First-principles data

gaseous IrCp(CO)(PMe3), name: carbonyl(cyclopentadienyl)(trimethylphosphine)iridium; G0W0@ωB97X-D3(BJ)//ωB97X-D3(BJ) (remark: not checked against measurements); ionisation energy of occupied level 1, counted from the highest, degenerate levels grouped: 6.5 eV; ionisation energy of occupied level 2, counted from the highest, degenerate levels grouped: 7.3 eV; ionisation energy of occupied level 3, counted from the highest, degenerate levels grouped: 8.1 eV; ionisation energy of occupied level 4, counted from the highest, degenerate levels grouped: 8.8 eV; ionisation energy of occupied level 5, counted from the highest, degenerate levels grouped: 9.2 eV; ionisation energy of occupied level 6, counted from the highest, degenerate levels grouped: 10.0 eV
gaseous BCl2(NH2), name: aminodichloroborane; G0W0@ωB97X-D3(BJ)//ωB97X-D3(BJ); ionisation energy of occupied level 1, counted from the highest, degenerate levels grouped: 11.2 eV; ionisation energy of occupied level 2, counted from the highest, degenerate levels grouped: 11.6 eV; ionisation energy of occupied level 3, counted from the highest, degenerate levels grouped: 12.0 eV; ionisation energy of occupied level 4, counted from the highest, degenerate levels grouped: 12.4 eV; ionisation energy of occupied level 5, counted from the highest, degenerate levels grouped: 13.7 eV; ionisation energy of occupied level 6, counted from the highest, degenerate levels grouped: 14.2 eV
gaseous GeMe(OH)3, name: trihydroxy(methyl)germane; G0W0@ωB97X-D3(BJ)//ωB97X-D3(BJ); ionisation energy of occupied level 1, counted from the highest, degenerate levels grouped: 11.3 eV; ionisation energy of occupied level 2, counted from the highest, degenerate levels grouped: 11.9 eV; ionisation energy of occupied level 3, counted from the highest, degenerate levels grouped: 13.1 eV; ionisation energy of occupied level 4, counted from the highest, degenerate levels grouped: 13.4 eV; ionisation energy of occupied level 5, counted from the highest, degenerate levels grouped: 14.5 eV; ionisation energy of occupied level 6, counted from the highest, degenerate levels grouped: 14.8 eV
gaseous Zr(NMe2), name: (dimethylamido)zirconium; G0W0@ωB97X-D3(BJ)//ωB97X-D3(BJ) (remark: not checked against measurements; a ground state's spin is unsure); ionisation energy of occupied level 1, counted from the highest, degenerate levels grouped: 5.7 eV; ionisation energy of occupied level 2, counted from the highest, degenerate levels grouped: 6.2 eV; ionisation energy of occupied level 3, counted from the highest, degenerate levels grouped: 6.6 eV; ionisation energy of occupied level 4, counted from the highest, degenerate levels grouped: 9.1 eV; ionisation energy of occupied level 5, counted from the highest, degenerate levels grouped: 11.7 eV; ionisation energy of occupied level 6, counted from the highest, degenerate levels grouped: 13.5 eV
gaseous LaH(OMe)2, name: hydridodimethoxolanthanum; G0W0@ωB97X-D3(BJ)//ωB97X-D3(BJ) (remark: not checked against measurements); ionisation energy of occupied level 1, counted from the highest, degenerate levels grouped: 8.3 eV; ionisation energy of occupied level 2, counted from the highest, degenerate levels grouped: 9.9 eV; ionisation energy of occupied level 3, counted from the highest, degenerate levels grouped: 10.1 eV; ionisation energy of occupied level 4, counted from the highest, degenerate levels grouped: 13.7 eV; ionisation energy of occupied level 5, counted from the highest, degenerate levels grouped: 14.2 eV; ionisation energy of occupied level 6, counted from the highest, degenerate levels grouped: 14.9 eV
gaseous Si2H5Cl, name: chlorodisilane; G0W0@ωB97X-D3(BJ)//ωB97X-D3(BJ); ionisation energy of occupied level 1, counted from the highest, degenerate levels grouped: 10.7 eV; ionisation energy of occupied level 2, counted from the highest, degenerate levels grouped: 11.7 eV; ionisation energy of occupied level 3, counted from the highest, degenerate levels grouped: 12.6 eV; ionisation energy of occupied level 4, counted from the highest, degenerate levels grouped: 12.8 eV; ionisation energy of occupied level 5, counted from the highest, degenerate levels grouped: 12.9 eV; ionisation energy of occupied level 6, counted from the highest, degenerate levels grouped: 13.8 eV
gaseous Mo(CO)3(PH3), name: tricarbonyl(phosphine)molybdenum; G0W0@ωB97X-D3(BJ)//ωB97X-D3(BJ) (remark: not checked against measurements); ionisation energy of occupied level 1, counted from the highest, degenerate levels grouped: 7.6 eV; ionisation energy of occupied level 2, counted from the highest, degenerate levels grouped: 7.7 eV; ionisation energy of occupied level 3, counted from the highest, degenerate levels grouped: 11.5 eV; ionisation energy of occupied level 4, counted from the highest, degenerate levels grouped: 13.8 eV; ionisation energy of occupied level 5, counted from the highest, degenerate levels grouped: 14.3 eV; ionisation energy of occupied level 6, counted from the highest, degenerate levels grouped: 14.3 eV
gaseous VO2Br, name: bromodioxovanadium; G0W0@ωB97X-D3(BJ)//ωB97X-D3(BJ) (remark: not checked against measurements); ionisation energy of occupied level 1, counted from the highest, degenerate levels grouped: 11.2 eV; ionisation energy of occupied level 2, counted from the highest, degenerate levels grouped: 11.4 eV; ionisation energy of occupied level 3, counted from the highest, degenerate levels grouped: 12.0 eV; ionisation energy of occupied level 4, counted from the highest, degenerate levels grouped: 12.3 eV; ionisation energy of occupied level 5, counted from the highest, degenerate levels grouped: 13.4 eV; ionisation energy of occupied level 6, counted from the highest, degenerate levels grouped: 13.7 eV
gaseous SnH3(NHMe), name: trihydrido(methylamido)tin; G0W0@ωB97X-D3(BJ)//ωB97X-D3(BJ); ionisation energy of occupied level 1, counted from the highest, degenerate levels grouped: 9.0 eV
gaseous AlMe(vinyl), name: methyl(vinyl)aluminium; G0W0@ωB97X-D3(BJ)//ωB97X-D3(BJ) (remark: not checked against measurements); ionisation energy of occupied level 1, counted from the highest, degenerate levels grouped: 7.4 eV; ionisation energy of occupied level 2, counted from the highest, degenerate levels grouped: 10.1 eV; ionisation energy of occupied level 3, counted from the highest, degenerate levels grouped: 10.4 eV; ionisation energy of occupied level 4, counted from the highest, degenerate levels grouped: 12.2 eV; ionisation energy of occupied level 5, counted from the highest, degenerate levels grouped: 12.7 eV; ionisation energy of occupied level 6, counted from the highest, degenerate levels grouped: 13.9 eV
gaseous Pt(CO)3(py), name: tricarbonyl(pyridine)platinum; G0W0@ωB97X-D3(BJ)//ωB97X-D3(BJ) (remark: not checked against measurements); ionisation energy of occupied level 1, counted from the highest, degenerate levels grouped: 8.1 eV; ionisation energy of occupied level 2, counted from the highest, degenerate levels grouped: 8.3 eV; ionisation energy of occupied level 3, counted from the highest, degenerate levels grouped: 10.0 eV; ionisation energy of occupied level 4, counted from the highest, degenerate levels grouped: 10.2 eV; ionisation energy of occupied level 5, counted from the highest, degenerate levels grouped: 11.1 eV; ionisation energy of occupied level 6, counted from the highest, degenerate levels grouped: 11.6 eV
gaseous HfF(NH3), name: amminefluorohafnium; G0W0@ωB97X-D3(BJ)//ωB97X-D3(BJ) (remark: not checked against measurements); ionisation energy of occupied level 1, counted from the highest, degenerate levels grouped: 5.5 eV; ionisation energy of occupied level 2, counted from the highest, degenerate levels grouped: 5.9 eV; ionisation energy of occupied level 3, counted from the highest, degenerate levels grouped: 6.6 eV; ionisation energy of occupied level 4, counted from the highest, degenerate levels grouped: 13.5 eV; ionisation energy of occupied level 5, counted from the highest, degenerate levels grouped: 15.0 eV; ionisation energy of occupied level 6, counted from the highest, degenerate levels grouped: 18.9 eV